crystal; case; theory; remark; result
N transport along the coincidence interface of Cu(111) with SiO2(0001) (α-quartz, O-terminated); 4:1 supercell match, relative rotation 0°, with the strain (2.8% and 2.8%) applied to SiO2; RPBE; "the same calculation in r2SCAN missed its lab check; an idealized interface; some host atoms leave their sites in the lowest form"; energy of the segregated solute minus that at its most stable site in bulk Cu -0.34 eV
Ni-doped Σ9 (114)[1-10] symmetric tilt grain boundary in fcc Cu; with 0.92 solute atoms per square nanometre; r2SCAN; "this method missed its lab check; a lower structure may exist; the solute's site lies off the boundary plane"; energy change on moving the solute from its most stable bulk Cu site to the most stable segregation site (negative if bound) 0.01 eV
in-plane Co diffusion at the Cu(111)/TiN(111) coincidence interface (N-terminated TiN); 4:3 supercell match, relative rotation 30°, with the strain (-2.4% and -2.4%) applied to TiN; PBEsol; "the same calculation in r2SCAN missed its lab check; an idealized interface"; energy of the segregated solute minus that at its most stable site in bulk Cu -0.33 eV
Cl diffusion along the coincidence interface of Cu(111) with Ru(0001); matched at 13:12 surface cells, rotated by 16.1°, Ru strained by -2.7% and -2.7%; PBEsol; "the same calculation in r2SCAN missed its lab check; an idealized interface"; energy of the segregated solute minus that at its most stable site in bulk Cu -0.45 eV
Ge diffusion along the coincidence interface of Cu(111) with Ta-terminated WC-type TaN(0001); matched at 4:3 surface cells, rotated by 30°, TaN strained by -0.6% and -0.6%; PBEsol; "the same calculation in r2SCAN missed its lab check; an idealized interface"; energy of the segregated solute minus that at its most stable site in bulk Cu -0.38 eV
S diffusion along the coincidence interface of Cu(111) with bcc Ta(110); 14:10 interface supercell, azimuthal rotation 10.2°, misfit strain of 3.1% and -2.7% taken up by Ta; RPBE; "the same calculation in r2SCAN missed its lab check; an idealized interface"; energy of the segregated solute minus that at its most stable site in bulk Cu -1.82 eV
Zn diffusion along the coincidence interface of Cu(111) with C-terminated 3C-SiC(-1-1-1); matched at 13:9 surface cells, rotated by 13.9°, SiC strained by -1.4% and -1.4%; PBEsol; "the same calculation in r2SCAN missed its lab check; an idealized interface"; energy of the segregated solute minus that at its most stable site in bulk Cu -0.06 eV
Al diffusion along the coincidence interface of Cu(111) with Al-terminated α-Al2O3(0001); 13:4 supercell match, relative rotation 13.9°, with the strain (-4.2% and -4.2%) applied to Al2O3; RPBE; "the same calculation in r2SCAN missed its lab check; an idealized interface; the cell's two interfaces act on each other across the thin layer"; energy of the segregated solute minus that at its most stable site in bulk Cu -2.03 eV
Mg diffusion along the coincidence interface of Cu(111) with N-terminated wurtzite AlN(000-1); 13:9 supercell match, relative rotation 13.9°, with the strain (-2.2% and -2.2%) applied to AlN; r2SCAN; "this method missed its lab check; an idealized interface; the cell's two interfaces act on each other across the thin layer"; energy of the segregated solute minus that at its most stable site in bulk Cu -1.91 eV